Simulation summary

Calculations on BaCoPuS3 [Cmcm] with r²SCAN yield a calculated E_CBM − E_VBM in the gapped spin channel of 1.44 eV. Calculations on Pu3Cl3F5 [P-62m] with r2SCAN+U yield a calculated E_CBM − E_VBM in the gapped spin channel of 5.76 eV. With r²SCAN, we obtain for Ti2Fe4Al3 [P-3m1] a calculated E_CBM − E_VBM in the gapped spin channel of 0.34 eV. Calculations on Pu2Br4F [R-3m] with r2SCAN+U yield a calculated E_CBM − E_VBM in the gapped spin channel of 5.23 eV. With r²SCAN, we obtain for LiEuH3 [Pm-3m] a calculated E_CBM − E_VBM in the gapped spin channel of 2.76 eV. Calculations on Sr3LaNi2O8 [Amm2] with r2SCAN+U yield a calculated E_CBM − E_VBM in the gapped spin channel of 1.80 eV. Calculations on Ba2CuMgNi2F14 [P-1] with r2SCAN+U yield a calculated E_CBM − E_VBM in the gapped spin channel of 2.34 eV. Calculations on Sr2ErReO6 [Fm-3m] with r²SCAN (remark: 4f levels left out) yield a calculated E_CBM − E_VBM in the gapped spin channel of 3.15 eV. With r2SCAN+rVV10, we obtain for CsBeTiTe3 [P2_1/m] a calculated E_CBM − E_VBM in the gapped spin channel of 0.86 eV. Calculations on Cr2(PO4)3 [R-3] with r2SCAN+U yield a calculated E_CBM − E_VBM in the gapped spin channel of 3.04 eV. With r2SCAN+rVV10, we obtain for LiScPuCl6 [P-31c] a calculated E_CBM − E_VBM in the gapped spin channel of 5.02 eV. With r2SCAN+rVV10, we obtain for Cs3BaCe2S6 [C2/m] a calculated E_CBM − E_VBM in the gapped spin channel of 2.26 eV.